| Compound | System | Method | d(Mn–N_ring) [Å] | Shortest Mn–OH2 bond length [Å] | Longest Mn–OH2 bond length [Å] |
|---|---|---|---|---|---|
| aqueous-phase [Mn(C2H3N3)(H2O)5]2+ | octahedral, sextet, ligand bound by 1 ring N, protonated at ring N; ligand, in any protonation state: 1,2,4-triazole | B3LYP-D4/C-PCM with no outer waters | 2.209 | 2.211 | 2.246 |
| [Mn(C2H2N3)(H2O)5]⁺(aq) | octahedral, sextet, ligand bound by 1 ring N; ligand, in any protonation state: 1,2,4-triazole | B3LYP-D4/C-PCM with no outer waters | 2.159 | 2.222 | 2.268 |